DFT results

formula; space group; case; functional; remark; result
ordered Sn0.5Ge0.5O2; Cmmm; -; DFT-PBE; -; hole effective mass (harmonic mean over directions) 1.379 m0
BaCO3; R3m; +1.5% uniaxial strain along [0001]; DFT-PBEsol; doubtful; hole effective mass (harmonic mean over directions) 2.448 m0
magnesite (MgCO3); R-3c; -0.5% biaxial strain in the (0001) plane; DFT-PBEsol; -; "hole effective mass (harmonic mean over directions) 3.056 m0; energy difference ΔE with respect to the unstrained lattice 0.526 meV/atom; mean in-plane stress σ_∥ (positive = tensile) -1.449 GPa"
ordered Sc0.5In0.5N; R3m; at 5 GPa; vdW-DF-cx; -; hole effective mass (harmonic mean over directions) 0.924 m0
zinc blende BAs; -; +2.4% (001) biaxial strain, out-of-plane dimension fixed; DFT-PBEsol; -; "hole effective mass (harmonic mean over directions) 0.218 m0; energy difference ΔE with respect to the unstrained lattice 16.06 meV/atom; mean in-plane stress σ_∥ (positive = tensile) 7.555 GPa"
ordered Mg0.5Zn0.5Se; R-3m; -; DFT-PBEsol; doubtful: the gap is so narrow that the bands may be inverted; hole effective mass (harmonic mean over directions) 0.558 m0
rock-salt NaCl; Fm-3m; at 8 GPa; DFT-PBEsol; -; hole effective mass (harmonic mean over directions) 1.032 m0
cristobalite-like BPO4; -; at 1.5 GPa; DFT-PBEsol; doubtful; hole effective mass (harmonic mean over directions) 2.362 m0
GaAl2N3; I4/mmm; uniaxial [100] strain of +3%, laterally clamped; DFT-PBEsol; doubtful; hole effective mass (harmonic mean over directions) 0.553 m0
B2NP; P-4m2; -1.5% (001) biaxial strain, out-of-plane dimension fixed; DFT-PBEsol; -; "hole effective mass (harmonic mean over directions) 0.282 m0; energy difference ΔE with respect to the unstrained lattice 7.166 meV/atom; mean in-plane stress σ_∥ (positive = tensile) -9.176 GPa"
ordered BaTe0.25Se0.75; Pm-3m; -; DFT-PBEsol; -; "hole effective mass (harmonic mean over directions) 0.408 m0; G_VRH 21.22 GPa; VRH Young's modulus 53.54 GPa; Γ-point frequency of the computational cell's topmost phonon branch 133.2 cm-1; E_mix (ref. BaSe and BaTe, both Fm-3m) 28.48 meV/atom; Poisson's ratio ν_H in the Hill approximation 0.262"
BeZnS2; P3m1; -1% strain applied along the [0001] axis; DFT (LDA); -; "hole effective mass (harmonic mean over directions) 0.547 m0; energy difference ΔE with respect to the unstrained lattice 0.983 meV/atom; axial stress under uniaxial loading (tensile positive) -1.838 GPa"